Computed values

Crystal & Space group & System & Method & Remark & Result \\
\hline
surface decomposition of CHNH$_2$* to CNH$_2$* + H* on the Si termination of CoSi$_2$(111) & - & - & harmonic transition-state theory on r²SCAN+rVV10//rev-vdW-DF2 & the same calculation in rev-vdW-DF2 missed its lab check on barriers & log10 of the forward rate constant in s⁻¹ (200 °C) 5.9; log10 of the forward rate constant in s⁻¹ (300 °C) 7.3; log10 of the forward rate constant in s⁻¹ (400 °C) 8.3; log10 of the backward rate constant in s⁻¹ (300 °C, per site at unit coverages) 5.2 \\
bare Ru(0001) & - & N atom (in C6H18N3Si; bonded to 2 C and Si, and to Ru of the surface; one of 2 alike) of reacted SiH(NMe2)3 (split into C6H18N3Si (on Ru) and H (on Ru)), coverage 0.99 per nm² & RPBE ΔSCF on r²SCAN+rVV10 geometries & not checked against measurements; other products may be lower & core-level N 1s binding-energy shift (relative to N bonded to 2 C and Si in gaseous SiH(NMe2)3, after adding the adsorbate-free surface's work function) 0.22 eV \\
gaseous RhCp⁻ & - & quartet, anion of: (cyclopentadienyl)rhodium & ωB97X-D3(BJ) & - & Hirshfeld charge on the Rh atom -0.37 e; Hirshfeld charge on the cyclopentadienyl ligand -0.63 e; Hirshfeld spin population on the Rh atom 2.59; Hirshfeld spin population on the cyclopentadienyl ligand 0.41 \\
Ru/Au(100) (single adatom) & - & - & r²SCAN+rVV10 & this method missed its lab check on metal adatoms; one such structure, met by chance & adsorption energy from the free atom, once it has entered or rearranged the surface -4.480 eV \\
[Cr(NH$_3$)$_3$(H$_2$O)$_3$]³⁺ in aqueous solution & - & octahedrally coordinated, quartet spin state & ωB97M-V/SMD//B3LYP-D4 with no outer waters & - & intrinsic atomic orbital charge on Cr 1.55 e; mean intrinsic atomic orbital charge per ammonia ligand 0.29 e; mean intrinsic atomic orbital charge per water ligand 0.20 e; intrinsic atomic orbital charge on the most positive H 0.451 e; spin population on Cr 3.05 \\
beta-gallium oxide & C2/m, no. 12 & point defect N$_\text{i}$, total magnetic moment 1 μB for q = +2 and 2 μB for q = +1, metastable configuration at q = +2 & HISS & such values missed their lab check & vertical emission energy if radiative (electron capture at charge +2) 1.60 eV \\
amorphous Si3N4 with 4.3 NH2 and 4.3 NH per nm² & - & reaction N-H* + SiMe2(NMe2)2 → N-SiMe2(NMe2)* + HNMe2 (SiMe2(NMe2)2 = bis(dimethylamino)dimethylsilane), 1.16 nm² cell & optB88-vdW//r²SCAN+rVV10 & r2SCAN+rVV10 missed its lab check on barriers; its edge-sharing tetrahedra may be unusually reactive; one patch of a glass that a learned potential made; the slab has a lower form & activation barrier (from the adsorbed state) 1.43 eV; transition-state energy (relative to the separated reactants) 0.50 eV \\
the reaction C2H6* → C2H5* + H* on Si-terminated PtSi(011) (axes b < a < c) & - & - & harmonic transition-state theory on optB88-vdW//rev-vdW-DF2 & the same calculation in rev-vdW-DF2 missed its lab check on barriers & log10 of the forward rate constant in s⁻¹ (200 °C) -1.2; log10 of the forward rate constant in s⁻¹ (300 °C) 0.9; log10 of the forward rate constant in s⁻¹ (400 °C) 2.4; log10 of the backward rate constant in s⁻¹ (300 °C, per site at unit coverages) -6.7; log10 of the reaction probability per collision from the gas (300 °C) -10.5 \\
gadolinium-doped wurtzite AlN (16.7% of cation sites) & - & (0001)-oriented film at -3% biaxial strain, single Al$_{40}$Gd$_8$N$_{48}$ special quasirandom structure, monodomain & LDA & not checked against measurements & elastic constant C11 336 GPa; elastic constant C12 170 GPa; elastic constant C13 129 GPa; elastic constant C33 348 GPa; elastic constant C44 71 GPa \\
cubic boron arsenide & - & point defect Sn$_\text{B}$, charge +1, atom: As with 3 B at 2.05 Å and 1 Sn at 2.43 Å, 2.4 Å from the defect & r²SCAN ΔSCF & such values missed their lab check & core-level As 3d binding-energy shift (relative to the perfect crystal) 0.45 eV; initial-state part of the As 3d shift (relative to the perfect crystal) 0.54 eV; final-state (screening) part of the As 3d shift (relative to the perfect crystal) -0.09 eV \\
V_O near the a-SiO$_2$/a-InGaZnO$_4$ interface & - & 3.3 Å into the a-InGaZnO$_4$ from interface 1 & r2SCAN & one site in one model; a metastable level in HSE06; the glass itself may hold the carrier; includes a wider rearrangement of the stack; the same calculation in HSE06 missed its lab check & transition level above valence band of amorphous InGaZnO4 (+1/0) 1.15 eV \\
(2×1)-reconstructed Si$_{0.5}$Ge$_{0.5}$(100) surface with every dimer atom capped by a single H, after adsorbing 19.6 × 10¹⁴ O atoms/cm² & - & 1.23 nm² supercell & r²SCAN+rVV10 & a rebuilt layer, which a real surface needn't reach; one random arrangement of the alloy; this method missed its lab check on level shifts & shift of the vacuum level from the unmodified surface (against the potential deep in the slab) 0.30 eV \\
rhodium silicide (RhSi) & P2$_1$3, no. 198 & freestanding [111]-oriented nanowire, 0.75 nm in diameter,, 28-atom Rh$_{14}$Si$_{14}$ repeat unit & PBEsol on rescaled r²SCAN geometries & partly reconstructed from the ideal cut & density of states at the Fermi level (broadened, with the Fermi level inside its gap) 0.123 states/(eV atom) \\
gas-phase formation of Sc(HCOO)Br$_2$ and HBr from ScBr$_3$ and HCOOH by protonolysis & - & - & CCSD(T)//ωB97X-D3(BJ) & the same calculation in ωB97M-V missed its lab check on activation energies; the saddle lies below the separated products; its basis overbinds saddles with such heavy atoms, so the barrier is probably too low & activation enthalpy at 298 K (from separated reactants, singlet path) -70.5 kJ/mol \\
SrAu$_3$In$_3$ & Pmmn, no. 59 & structure optimized with r2SCAN, axes chosen so that c > b > a & r2SCAN & - & ballistic conductance per area (across the (111) plane) 0.447 ×10¹⁵ S/m² \\
In-Zn-O in the amorphous phase (In:Zn at. ratio 5:1) & - & O atom (neighbours In at 2.14 Å (which has 5 O), In at 2.18 Å (5 O), In at 2.28 Å (6 O), In at 2.33 Å (6 O); 2.43 Å from the defect) at interstitial H (charge -1; as H on metal; nearest metals In at 1.9 Å, In at 1.9 Å, In at 2.1 Å, In at 3.0 Å and In at 3.2 Å) & LAK on r²SCAN geometries & such values missed their lab check; a learned potential made the glass; usually not the lowest form at this charge & quadrupole coupling C_Q of ¹⁷O 2.35 MHz; field-gradient asymmetry η 0.32 \\
the C54 TiSi2(001) / one sheet of h-BN / C54 TiSi2(001) junction & - & listed from the bottom up, matched at 1:4:1 surface cells, strained by up to 2.8%, each crystal's close-packed rows turned from the last one's by 29° then 29°, with a the shortest axis and c the longest, taking the sheet's zigzag rows & LAK + Landauer transport & the same calculation in r2SCAN missed its lab check on sharp joins of pure metals; an idealized interface & specific resistance 8.53 fΩ m²; mean electron reflection probability 81.3 %; Landauer conductance per area 0.09530 ×10¹⁵ S/m² \\
c-silicon & - & point defect Y$_\text{Si}$, q = -1, Y displaced from the lattice site after relaxation & PBEsol & from a small supercell, whose images affect the defect strongly; rough, as it relaxed to another structure than r2SCAN's; that move may be an artifact of one k-point; rough, as its distortion may be an artifact of one k-point & distance from Y to Si (the nearest Si among the neighbors of Y and of its starting site) 2.73 Å; stretching force constant between Y and Si (the nearest Si among the neighbors of Y and of its starting site) 6.0 eV/Å²; distance from Y to Si (the 2nd nearest Si among the neighbors of Y and of its starting site) 2.77 Å; stretching force constant between Y and Si (the 2nd nearest Si among the neighbors of Y and of its starting site) 5.8 eV/Å²; distance from Y to Si (the 3rd nearest Si among the neighbors of Y and of its starting site) 2.85 Å; stretching force constant between Y and Si (the 3rd nearest Si among the neighbors of Y and of its starting site) 4.1 eV/Å² \\
gas-phase reaction LaCl2(NEt2) → LaCl2 + NEt2 & - & - & a collision-limit estimate on ωB97M(2)//PBE0-D3(BJ) & not checked against measurements & log10 of an upper bound on the high-pressure rate constant in s⁻¹ (200 °C) -21.8; log10 of an upper bound on the high-pressure rate constant in s⁻¹ (300 °C) -14.7; log10 of an upper bound on the high-pressure rate constant in s⁻¹ (400 °C) -9.7 \\
interstitial O at the coincidence interface of RuAl(110) with Si-terminated 3C-SiC(111) & - & one solute atom per 1.64 nm², matched at 13:20 surface cells, rotated by 16.1°, SiC strained by 0.8% and -1.3% & RPBE & not checked against measurements; an idealized interface, with no sites tried inside the SiC & segregation energy from an interstitial site in bulk RuAl (negative if bound) (most stable site) -2.49 eV \\
reaction Mo((CH3)3CN)2(N(CH3)2)2* → Mo((CH3)3CN)(N(CH3)2)2* + (CH3)3CN* on Si-terminated tetragonal MoSi2(112) precovered with 15.7 Si per nm² & - & supercell area of 1.65 nm² & RPBE//rev-vdW-DF2 & the surface itself rearranges; the layer rearranges into a lower form than its reference; the search may have missed a lower arrangement of the layer; the layer is metastable; only an estimate, as no saddle converged & activation barrier from the adsorbed reactant 1.70 eV; energy of the transition state relative to the gas-phase reactant 1.33 eV \\
one Ag atom on a substrate-free 1H-MoS$_2$ single layer with an isolated S vacancy in the upper atomic plane of S & - & - & HSE06+rVV10 on r²SCAN+rVV10 geometries & the same calculation in r2SCAN+rVV10 missed its lab check & binding energy (at its deepest site, against the free atom, positive if bound) 2.70 eV; energy relative to the free atom (at the transition state for passing through) 3.30 eV; energy relative to an adatom on the pristine sheet (at its deepest site) -1.98 eV; energy relative to an adatom on the pristine sheet (at the transition state for passing through) 4.02 eV \\
indium gallium zinc oxide (ZnInGaO$_4$) & R3m, no. 160 & point defect F$_\text{O}$, ordered structural model, O site with 1 Ga and 3 Zn nearest neighbors, q = +1 & PBEsol & its small supercell probably lowers the symmetry & on-site force constant of F (softest direction) 3.3 eV/Å²; on-site force constant of F (intermediate direction) 5.5 eV/Å²; on-site force constant of F (stiffest direction) 5.5 eV/Å² \\
anatase (titanium dioxide) & - & point defect V$_\text{O}$, charge +2, atom: O with 2 Ti at 1.80 Å, part of the defect & HSE06 ΔSCF on r²SCAN geometries & such values missed their lab check & core-level O 1s binding-energy shift (relative to the perfect crystal) 0.31 eV \\